Calculated properties

Compound  Case  Method  Remark  Isotropic ¹⁷O hyperfine constant a$_{iso}$ [MHz]  Smallest-magnitude ¹⁷O A-tensor principal component [MHz]  Intermediate-magnitude principal value of the ¹⁷O hyperfine tensor [MHz]  Largest-magnitude principal value of the ¹⁷O hyperfine tensor [MHz]
InGaZnO$_{4}$ quenched into the amorphous state at 3 K ps⁻¹  O atom (neighbours Ga at 1.88 Å (which has 4 O), Ga at 1.89 Å (4 O), In at 2.17 Å (5 O); H at 2.22 Å; 2.22 Å from the defect) at interstitial H (charge 0; as H on metal; nearest metals Zn at 1.8 Å, Ga at 2.1 Å, Ga at 2.4 Å, Ga at 2.6 Å and Ga at 3.3 Å)  LAK on r2SCAN geometries  a learned potential made the glass; the structure isn't a minimum in HSE06; this form is never the stable one in HSE06  -40.5  -27.1  -27.3  -67.1